{"formula": "ZrWS4", "sg": "P-6m2", "xc": "GFN1-xTB (tight binding)", "remark": "doubtful: it relaxed to a cell whose proportions differ from the given one's by over 8%", "G_VRH [GPa]": 24.34, "isotropic Young's modulus in the Voigt–Reuss–Hill (VRH) scheme [GPa]": 64.09, "elastic tensor component C11 [GPa]": 148.6, "elastic tensor component C12 [GPa]": 57.85, "elastic tensor component C13 [GPa]": 18.48}